{"compound": "rhombohedral Sr2NiGe", "space_group": "R3m, no. 160", "method": "r2SCAN+rVV10", "mean Sr Bader volume [Å^3]": 35.7, "mean Ni Bader volume [Å^3]": 22.6, "mean Ge Bader volume [Å^3]": 30.3}